First-principles data

formula & theory & remark & result \\
\hline
SnF$_{4}$(001) covered by Al(100) & r²SCAN+rVV10 & this method failed a lab check: work of separation & work of separation 0.800 J/m² \\
ZnAl$_{2}$Se$_{4}$(100) covered by cubic ZnS(110) & r²SCAN+rVV10 & - & work of separation 0.220 J/m²; shortest distance across 2.39 Å; interface dipole -0.589 eV \\
Lu$_{2}$O$_{3}$(110) covered by Al(100) & r²SCAN+rVV10 & this method failed a lab check: work of separation & work of separation 1.21 J/m² \\
Fm-3m NaCl(100) on P-4m2 AlInAs2(001) [zincblende (100)] & r²SCAN+rVV10 & - & work of separation 0.265 J/m²; shortest distance across 2.83 Å; interface dipole -0.757 eV \\
Na(100) covered by VN(100) & r²SCAN+rVV10 & - & work of separation 0.729 J/m²; shortest distance across 2.41 Å; contact potential 1.04 eV \\
RbN$_{3}$(001) covered by GaSb(100) & r²SCAN+rVV10 & - & work of separation 0.826 J/m²; shortest distance across 2.10 Å; interface dipole 0.485 eV \\
Pnma Pd3B(010) on Pmc21 AlGaN2(010) [wurtzite (10-10)], fit 4 & r²SCAN+rVV10 & this method failed a lab check: work of separation & work of separation 2.28 J/m² \\
LaVO$_{4}$(001) covered by La$_{2}$SiO$_{5}$(100) & r²SCAN+rVV10 & - & work of separation 0.980 J/m²; shortest distance across 2.36 Å; interface dipole -1.13 eV \\
P3121 BeF2(10-10) on R-3c AlF3(01-12) & r²SCAN+rVV10 & - & work of separation 2.08 J/m²; shortest distance across 1.55 Å; interface dipole -1.10 eV \\
CaI$_{2}$(0001) covered by tetragonal MoO$_{2}$(101) & r²SCAN+rVV10 & this method failed a lab check: work of separation & work of separation 0.312 J/m² \\
VB(010) covered by AuZn(110) & r²SCAN+rVV10 & - & work of separation 3.31 J/m²; shortest distance across 2.46 Å; contact potential 0.991 eV \\
MgBr$_{2}$(0001) covered by In(101) & r²SCAN+rVV10 & this method failed a lab check: work of separation & work of separation 0.228 J/m² \\